DFT results

## h-BN, vacancy on the B sublattice paired with H at an interstitial site, at the measured lattice, charge -1, spin 1/2, about C2v symmetry, nucleus: N with 2 B at 1.39 to 1.41 Å, with the most spin, mean of 2 alike
DD-PBE0 on HSE06 geometries results
isotropic ¹⁴N hyperfine coupling a: 82.8 MHz
axial ¹⁴N hyperfine coupling b (A∥ = a + 2b): 22.2 MHz
quadrupole coupling eQVzz/h of ¹⁴N: 1.14 MHz
net spin on the atom (in its Voronoi cell): 0.432 electrons